DFT results

With r2SCAN, we obtain for Ag1 O6 V2 (No. 15) (remark: has imaginary modes) a frequency of the most unstable phonon mode of -129 cm^-1, a maximum phonon frequency of 989 cm^-1 and an ω_LO,max at Γ of 986 cm^-1.

With r2SCAN, we obtain for AuSnIrSe3 (Cmcm) (remark: has imaginary modes) a frequency of the most unstable phonon mode of -14 cm^-1 and a maximum phonon frequency of 248 cm^-1.

Calculations on Ba1 Ge1 N2 (No. 122) with r2SCAN (remark: has imaginary modes) yield a frequency of the most unstable phonon mode of -39 cm^-1 and a maximum phonon frequency of 793 cm^-1.

Calculations on Bi3 In3 S8 (No. 166) with r2SCAN+rVV10 (remark: has imaginary modes) yield a frequency of the most unstable phonon mode of -43 cm^-1 and a maximum phonon frequency of 284 cm^-1.

Calculations on ZrMo₂O₈ (zirconium molybdate) (No. 164) with r2SCAN+rVV10 (remark: has imaginary modes) yield a frequency of the most unstable phonon mode of -15 cm^-1 and a maximum phonon frequency of 1021 cm^-1.

With r2SCAN+U, we obtain for Ag3 F8 Fe1 (No. 1) (remark: has imaginary modes) a frequency of the most unstable phonon mode of -16 cm^-1.

With r2SCAN, we obtain for Ag5BiF8 (I-4m2) (remark: has imaginary modes) a frequency of the most unstable phonon mode of -15 cm^-1 and a maximum phonon frequency of 406 cm^-1.

Calculations on Ca2Ta2O7 (Cmcm) with r2SCAN (remark: has imaginary modes) yield a frequency of the most unstable phonon mode of -182 cm^-1, a maximum phonon frequency of 972 cm^-1 and an ω_LO,max at Γ of 913 cm^-1.

With r2SCAN+U, we obtain for Fe2 O9 Sr3 Te1 (No. 165) (remark: has imaginary modes) a frequency of the most unstable phonon mode of -31 cm^-1, a maximum phonon frequency of 766 cm^-1 and an ω_LO,max at Γ of 766 cm^-1.

Calculations on Ti2Si2O7 (C2/m) with r2SCAN+U (remark: has imaginary modes) yield a frequency of the most unstable phonon mode of -149 cm^-1, a maximum phonon frequency of 1237 cm^-1 and an ω_LO,max at Γ of 1237 cm^-1.

With r2SCAN, we obtain for G-phase Zr₆Ni₇Al₁₆ (remark: has imaginary modes) a frequency of the most unstable phonon mode of -20 cm^-1 and a maximum phonon frequency of 404 cm^-1.

With r2SCAN, we obtain for Bi1 Ca1 O6 Rh1 (No. 163) (remark: has imaginary modes) a frequency of the most unstable phonon mode of -13 cm^-1.

Calculations on F8 Ge2 Sn1 (No. 12) with r2SCAN+rVV10 (remark: has imaginary modes) yield a frequency of the most unstable phonon mode of -30 cm^-1, a maximum phonon frequency of 622 cm^-1 and an ω_LO,max at Γ of 622 cm^-1.

With r2SCAN, we obtain for Ag2Zr(PO4)2 (P-3) (remark: has imaginary modes) a frequency of the most unstable phonon mode of -42 cm^-1, a maximum phonon frequency of 1219 cm^-1 and an ω_LO,max at Γ of 1219 cm^-1.

With r2SCAN, we obtain for Ag5 F2 O4 P1 (No. 38) (remark: has imaginary modes) a frequency of the most unstable phonon mode of -15 cm^-1, a maximum phonon frequency of 1021 cm^-1 and an ω_LO,max at Γ of 1021 cm^-1.

With r2SCAN+rVV10, we obtain for Ba3 Bi2 S1 Sr1 (No. 71) (remark: has imaginary modes) a frequency of the most unstable phonon mode of -32 cm^-1, a maximum phonon frequency of 318 cm^-1 and an ω_LO,max at Γ of 317 cm^-1.